Calculated properties

Q: What does r2SCAN+rVV10 give for triclinic C2H18N8O8P2 (P-1, no. 2) (remark: has imaginary modes)?
A: The largest imaginary phonon frequency is -727 cm^-1, the highest phonon frequency ω_max is 3594 cm^-1 and the highest LO phonon frequency at Γ is 3593 cm^-1.

Task: estimate the DFT-r2SCAN result for orthorhombic Ag3PdF6 (Fmmm, no. 69) (remark: has imaginary modes).
Answer: largest imaginary phonon frequency -144 cm^-1, highest phonon frequency ω_max 612 cm^-1 and highest LO phonon frequency at Γ 612 cm^-1

Q: What does DFT-r2SCAN give for tetragonal Ba2CaGa2O6 (I4/mmm, no. 139) (remark: has imaginary modes)?
A: The largest imaginary phonon frequency is -80 cm^-1, the highest phonon frequency ω_max is 658 cm^-1 and the highest LO phonon frequency at Γ is 604 cm^-1.

Q: What does DFT-r2SCAN give for AgBi(SO4)2 (R-3) (remark: has imaginary modes)?
A: The largest imaginary phonon frequency is -59 cm^-1, the highest phonon frequency ω_max is 1279 cm^-1 and the highest LO phonon frequency at Γ is 1279 cm^-1.

Q: What does DFT-r2SCAN give for monoclinic RbTh2(PO4)3 (C2/c, no. 15) (remark: has imaginary modes)?
A: The largest imaginary phonon frequency is -19 cm^-1, the highest phonon frequency ω_max is 1189 cm^-1 and the highest LO phonon frequency at Γ is 1189 cm^-1.

Q: What does r2SCAN+rVV10 give for NaHgCl3 (Pnma) (remark: has imaginary modes)?
A: The largest imaginary phonon frequency is -15 cm^-1, the highest phonon frequency ω_max is 346 cm^-1 and the highest LO phonon frequency at Γ is 346 cm^-1.

Q: What does DFT-r2SCAN give for orthorhombic Ba2ZrO4 (Pbam, no. 55) (remark: has imaginary modes)?
A: The largest imaginary phonon frequency is -59 cm^-1 and the highest phonon frequency ω_max is 612 cm^-1.

Task: estimate the r2SCAN+rVV10 result for tetragonal CaAu2F12 (P-4m2, no. 115) (remark: has imaginary modes).
Answer: largest imaginary phonon frequency -47 cm^-1, highest phonon frequency ω_max 685 cm^-1 and highest LO phonon frequency at Γ 685 cm^-1

Q: What does DFT-r2SCAN give for triclinic BaCu2GeSeS3 (P1, no. 1) (remark: has imaginary modes)?
A: The largest imaginary phonon frequency is -27 cm^-1, the highest phonon frequency ω_max is 393 cm^-1 and the highest LO phonon frequency at Γ is 393 cm^-1.

Q: What does DFT-r2SCAN give for monoclinic RbReO3S (P21/c, no. 14) (remark: has imaginary modes)?
A: The largest imaginary phonon frequency is -29 cm^-1, the highest phonon frequency ω_max is 988 cm^-1 and the highest LO phonon frequency at Γ is 986 cm^-1.

Task: estimate the DFT-r2SCAN result for orthorhombic Sr2PO3N (Pnma, no. 62) (remark: has imaginary modes).
Answer: largest imaginary phonon frequency -29 cm^-1, highest phonon frequency ω_max 1141 cm^-1 and highest LO phonon frequency at Γ 1141 cm^-1

Q: What does DFT-r2SCAN give for monoclinic Ca2AgO3 (C2/m, no. 12) (remark: has imaginary modes)?
A: The largest imaginary phonon frequency is -130 cm^-1.

Task: estimate the DFT-r2SCAN result for monoclinic Ba4YIr3O12 (C2/m, no. 12) (remark: has imaginary modes).
Answer: largest imaginary phonon frequency -87 cm^-1

Task: estimate the r2SCAN+U result for Ca2CoRhO6 (P-1) (remark: has imaginary modes).
Answer: largest imaginary phonon frequency -121 cm^-1

Task: estimate the r2SCAN+U result for orthorhombic TaVO4 (Cmmm, no. 65) (remark: has imaginary modes).
Answer: largest imaginary phonon frequency -33 cm^-1 and highest phonon frequency ω_max 819 cm^-1

Task: estimate the DFT-r2SCAN result for tetragonal Sr2RhTaO6 (I4/m, no. 87) (remark: has imaginary modes).
Answer: largest imaginary phonon frequency -38 cm^-1 and highest phonon frequency ω_max 859 cm^-1